First-principles data

Compound, Space group, Case, Functional, Remark, Highest phonon wavenumber at q = 0 (without LO–TO splitting) [cm⁻¹]
Hf3ZrO8, Amm2, biaxially strained by +3% in the (001) plane, r2SCAN, without LO-TO splitting, 647
VWO5, C2/c, -, MACE-MPA-0 (machine-learned potential), doubtful: it relaxed to a cell whose proportions differ from the given one's by over 8%; without LO-TO splitting, 741